Computed values

PBEsol run on WMo₂N₃ (Cmc2₁, #36), under an applied pressure of 2.5 GPa finished: volume = 10 Å³/atom